Mo2BiAgO8 in I-4 by MACE-MPA-0 (machine-learned potential) → average volume per atom 14.1 Å³/atom
NaAgLi2S2 in P-4m2 by LAK → average volume per atom 19.1 Å³/atom